Computed values

α-cristobalite SiO2(101) with 4.9 single silanols per nm², O atom (in C5H7NiO2; bonded to C and Ni; one of 2 alike) of the adsorbed product of the step O-H* + Ni(acac)2 → O-Ni(acac)* + Hacac, coverage 0.61 per nm² by PBEsol ΔSCF on r2SCAN+rVV10 geometries (remark: not checked against measurements; the product may have lower forms) -> core-level O 1s binding-energy shift (relative to O bonded to C and Ni in gaseous Ni(acac)2) 0.35 eV